| crystal | space group | system | theory | longest distance from N to its first shell of neighbours [Å] | change in volume [%] |
|---|---|---|---|---|---|
| InAl2NAs2 | Cm | at 12 GPa | r2SCAN meta-GGA | 2.164 | -10.15 |
| Ga2NSb | #26 | under an applied pressure of 2 GPa | r2SCAN meta-GGA | 2.068 | -2.122 |